DFT results

crystal, space group, case, theory, true tensile stress (at 15% tensile strain) [GPa], true tensile stress (at 17.5% tensile strain) [GPa], true tensile stress (at 20% tensile strain) [GPa], true tensile stress (at 22.5% tensile strain) [GPa], true tensile stress (at 25% tensile strain) [GPa]
rhodium aluminide (RhAl), "Pm-3m, no. 221", "in tension along [100], other stresses relaxed", RPBE, 14.9, 17.3, 19.3, 21.2, 22.9